Simulation summary

r2SCAN gives single hydrogen atom at an oxygen vacancy site in amorphous In-Ga-Zn oxide, cation ratio In:Ga:Zn = 2:1:1 (charge -1, with H bonded to Ga at 1.59 Å, Zn at 2.00 Å, and 2.38 Å from the nearest O) (remark: a learned potential made the glass; this method's wavenumbers just missed their lab check) a largest harmonic wavenumber of the hydrogen vibrations of 1722 1/cm and a Bader charge of the hydrogen atom of -0.45 e.
HSE06 + Boltzmann transport with a constant mean free path gives Cu (r2SCAN structure) (remark: not checked against measurements) a transverse ordinary magnetoresistance Δρ/ρ0 (three-axis mean, B × mean free path = 100 T·nm) of 0.028 %, a transverse ordinary magnetoresistance Δρ/ρ0 (three-axis mean, B × mean free path = 1000 T·nm) of 1.9 %, a longitudinal Lorentz-force magnetoresistance Δρ/ρ0 (three-axis mean, B × mean free path = 100 T nm) of 0.061 % and a longitudinal Lorentz-force magnetoresistance Δρ/ρ0 (three-axis mean, B × mean free path = 1000 T nm) of 4.4 %.
LAK on r2SCAN geometries predicts that an O atom (bonded to 1 In, 2 Ga and 1 Zn; to 1 In, 1 Ga and 1 Zn without the defect; 2.39 Å from the defect) at interstitial H (charge -1; as H on metal; nearest metals Ga at 1.7 Å, Zn at 1.7 Å, Ga at 2.5 Å, Zn at 2.7 Å and Ga at 3.0 Å) in amorphous InGaZnO_x (In/Ga/Zn molar ratio 1/2/1) (remark: such values missed their lab check; a learned potential made the glass; usually not the lowest form at this charge; includes a lasting rearrangement of the glass) has a ¹⁷O QCC (C_Q) of -2.50 MHz.
r2SCAN+rVV10 predicts that the reaction Si-O + NH3 → Si-NH2 + H-O of one molecule with one Si-O bond in BPSG dielectric containing three boron and two phosphorus atoms per 14 silicon atoms (represented by Si28B6P4O75) (at the bond with the lowest transition state found) (remark: barely checked against measurements; the glass is a bond-switching model; probably about 0.2 eV too low, to judge by coupled cluster on molecules) has a transition-state energy above the molecule's lowest state beside the bond of 0.64 eV.
LDA on r2SCAN+rVV10 geometries gives a free-standing (100) film of 3 cation layers cut from antipolar orthorhombic (Pbca) HfO2 (indexed on a 10.0 × 5.2 × 5.0 Å cell, bare) (remark: not checked against measurements) a bulk energy difference ΔE, parent phase minus monoclinic (P21/c) phase of 28.9 meV per cation.
a collision-limit estimate on ωB97M-V//PBE0-D3(BJ) with Lindemann falloff predicts that the gas-phase reaction SiI3N(C(CH3)(NCH(CH3)2))(CH(CH3)2) → SiI2N(C(CH3)(NCH(CH3)2))(CH(CH3)2) + I (remark: not checked against measurements) has a log₁₀ kub (s⁻¹), upper bound at T = 300 °C and p(N2) = 100 Pa of -4.6.
r2SCAN gives Sr-substituted wurtzite Zn0.67Mg0.33O (4.17% cation-site substitution) (stress-free, one quasi-random Zn30Mg16Sr2O48 cell) (remark: not checked against measurements) an a-axis lattice parameter of 3.280 Å and a c-axis lattice parameter of 5.195 Å.
PBE0-D3(BJ) gives the gas-phase reaction Rh(OAc)3 → Rh(OAc)2 + OAc a Rh-O bond distance to the departing ligand in the reactant complex of 2.041 Å, a Σ(Wiberg-Mayer bond orders) to the leaving ligand of 0.83, a QTAIM charge of the leaving ligand in the reactant of -0.47 e and an electronic dissociation energy to unrelaxed fragments of 398 kJ mol⁻¹.
transition-state theory on r2SCAN+rVV10 predicts that the reaction Ru(dmpd)2 → C14H21Ru* + H* (by C-H scission; Ru(dmpd)2 = bis(2,4-dimethylpentadienyl)ruthenium) at a full inhibitor layer of butanethiol (bound by BuSH → C4H9S* + ½ H2; 5.7 per nm²) on clean (0001) surface of ruthenium (1.57 nm² cell, gas at 10 Pa) (remark: not checked against measurements; a surface atom is drawn up, over an unknown barrier; from a constrained structure, not a true saddle; with estimated vibrations) has an Arrhenius activation energy referenced to the adsorbed state at 250 °C of 5.95 eV, a log10(A / s⁻¹) for the reaction from the adsorbed state at 250 °C of 12.3, a common logarithm of the forward reaction rate coefficient (per second, from the adsorbed state) at 250 °C of -45.0 and a lg of the reactive collision probability at the surface at 250 °C of -59.7.
PBE0-D3(BJ) predicts that the gas-phase reaction S(NMe2)2 → SH(NMe2) + MeN=CH2 (remark: not checked against measurements) has a molar enthalpy of reaction, Δ_rH_m, at 298 K of 73.9 kJ mol⁻¹ and a reaction entropy change at 298 K, 1 bar of 178 J/(mol K).
HSE06 predicts that N_C–N_i in 4H-SiC (4H polytype, charge +1, spin 1/2, on the quasi-cubic site of C, about Cs symmetry, nucleus: Si with 4 C at 1.80 to 1.88 Å, 1.8 Å from the atom with the most spin, mean of 2 alike) (remark: the isotropic part lacks core polarization) has an isotropic HFCC of ²⁹Si of 34.4 MHz and a ²⁹Si anisotropic HFCC A_aniso (A∥ = A_iso + 2A_aniso) of 0.95 MHz.
r2SCAN + Boltzmann transport with a constant relaxation time predicts that NaAlGe in P4/nmm (r2SCAN structure) (remark: this method missed its lab check on Hall coefficients for a constant mean free path; so anisotropic that a polycrystal's value can lie far from the mean) has an initial slope dρ_H/dB of the ordinary Hall resistivity for B ∥ a at 295 K (negative if electron-like) of 135 ×10⁻¹⁰ m³/C, a low-field ordinary Hall coefficient RH at 295 K for B ∥ c of -55.2 ×10⁻¹⁰ m³/C and an ordinary Hall coefficient R0 in the weak-field limit at 295 K, averaged over directions (negative for electron-like carriers) of 71.4 ×10⁻¹⁰ m³/C.